{"formula": "BaW2S7", "sg": "C2", "xc": "r²SCAN", "electronic contribution to the dielectric constant from r2SCAN": 4.41}
{"formula": "CsInO2", "sg": "P63/mmc", "xc": "r²SCAN", "electronic contribution to the dielectric constant from r2SCAN": 4.24}
{"formula": "CuCdI3", "sg": "P-3m1", "xc": "r²SCAN", "electronic contribution to the dielectric constant from r2SCAN": 5.11}
{"formula": "CdI2-type MgI2", "sg": "P-3m1", "xc": "r²SCAN", "electronic contribution to the dielectric constant from r2SCAN": 3.97}
{"formula": "Li4ZnBeO4", "sg": "I-42m", "xc": "r²SCAN", "electronic contribution to the dielectric constant from r2SCAN": 3.10}
{"formula": "calcite CaCO3", "sg": "R-3c", "measured": "electronic permittivity 2.182 (calcite, along c, extrapolated from visible refractive index, refractive index dispersion)", "xc": "r²SCAN", "electronic contribution to the dielectric constant from r2SCAN": 2.63}
{"formula": "CF-type NaAlSiO4", "xc": "r²SCAN", "electronic contribution to the dielectric constant from r2SCAN": 2.95}
{"formula": "rock-salt NaCl", "sg": "Fm-3m", "measured": "electronic permittivity 2.25 (cubic)", "xc": "r²SCAN", "electronic contribution to the dielectric constant from r2SCAN": 2.41}
{"formula": "LiAgF6", "sg": "P-31c", "xc": "r²SCAN", "electronic contribution to the dielectric constant from r2SCAN": 2.96}
{"formula": "CaSbO2I", "sg": "Cmmm", "xc": "r²SCAN", "electronic contribution to the dielectric constant from r2SCAN": 4.86}
{"formula": "matlockite-type PbIF", "xc": "r²SCAN", "electronic contribution to the dielectric constant from r2SCAN": 5.48}
{"formula": "Na2BaMgV2O8", "sg": "P-3m1", "xc": "r²SCAN", "electronic contribution to the dielectric constant from r2SCAN": 3.25}
{"formula": "Rb2ZnHfO4", "sg": "I-4", "xc": "r²SCAN", "electronic contribution to the dielectric constant from r2SCAN": 3.02}
{"formula": "Cs2PdF4", "sg": "I4/mmm", "xc": "r²SCAN", "electronic contribution to the dielectric constant from r2SCAN": 2.27}
{"formula": "Rb3WO4F", "sg": "P63mc", "xc": "r²SCAN", "electronic contribution to the dielectric constant from r2SCAN": 2.44}
{"formula": "ordered Cd0.5Zn0.5Se0.5S0.5", "sg": "R3m", "xc": "r²SCAN", "electronic contribution to the dielectric constant from r2SCAN": 5.96}
{"formula": "LiSi11BO24", "sg": "C2", "xc": "r²SCAN", "electronic contribution to the dielectric constant from r2SCAN": 2.42}
{"formula": "ordered Rb1.5Na0.5WO4", "sg": "P-3m1", "xc": "r²SCAN", "electronic contribution to the dielectric constant from r2SCAN": 2.60}
{"formula": "Ba2Br4·H2O", "sg": "Pmm2", "xc": "r²SCAN", "electronic contribution to the dielectric constant from r2SCAN": 3.15}
{"formula": "CdP2H6I2", "sg": "C2/m", "xc": "r²SCAN", "electronic contribution to the dielectric constant from r2SCAN": 3.83}